Simulation summary

## rhombohedral ordered Cd0.6Zn0.4Se0.4Te0.6 (R3m, no. 160), biaxial ε∥ = +0.75%, (0001) plane
PET-OMat-S (machine-learned potential) results
volume: 31.3 Å³ per atom

## tetragonal silver chromium bismuth bromide (AgCr2BiBr8) (I422, no. 97)
PBEsol+U results
remark: not the ground state
net magnetic moment: 0.67 μB per atom

## Sn2CGe (P63mc)
PET-MAD-S 1.6 (machine-learned potential) results
elastic constant C44: 32.17 GPa
Poisson's ratio (Hill average): 0.278
Vickers hardness (empirical estimate): 5.637 GPa
longitudinal speed of sound in a polycrystal: 4.456 km/s
transverse speed of sound in a polycrystal: 2.472 km/s
elastic Debye temperature: 293.1 K

## trigonal ordered Mg0.5Zn0.5S0.75Se0.25 (P3m1, no. 156), [11-20] axis strained uniaxially by +1%
DFT-PBEsol results
remark: without LO-TO splitting
highest zone-center phonon frequency: 380 cm⁻¹

## orthorhombic tungsten indium oxide (WInO4) (Cmmm, no. 65), (001)-plane biaxial strain: +3%, cell clamped out of plane
vdW-DF-cx results
density of states within about 0.2 eV of the Fermi level: 0.212 states/eV per atom
energy relative to the unstrained cell: 25.51 meV/atom
mean in-plane stress, positive in tension: 10.06 GPa

## monoclinic ordered Mg0.75Zn0.25O (C2/m, no. 12), biaxial ε∥ = +0.8%, (010) plane
mBJ results
theoretical smallest direct gap: 5.483 eV

## rhombohedral intermetallic CuInSn (R-3m, no. 166)
DFT-PBEsol results
formation energy: -0.03 eV per atom

## cubic TaC, biaxial ε∥ = -0.8%, (110) plane
rev-vdW-DF2 results
density of states within about 0.2 eV of the Fermi level: 0.307 states/eV per atom
mean Fermi velocity: 9.656 10⁵ m/s
energy relative to the unstrained cell: 2.836 meV/atom
mean in-plane stress, positive in tension: -5.394 GPa

## rhombohedral ordered Sc0.4In0.4Al0.2N (R3m, no. 160)
DFT-PBEsol results
mean electron effective mass: 0.59 electron masses

## cubic intermetallic LiTiPtIn (F-43m, no. 216)
PET-OMat-S (machine-learned potential) results
formation energy: -0.66 eV per atom

## trigonal C1 Ge1 Si1 (P3m1, no. 156)
DFT-r2SCAN results
remark: without LO-TO splitting
highest zone-center phonon frequency: 743 cm⁻¹

## LiBeAs (P4/nmm), +3% biaxial strain in the (100) plane, other dimensions held
r2SCAN+D3(BJ) results
energy relative to the unstrained cell: 11.83 meV/atom
mean in-plane stress, positive in tension: 4.179 GPa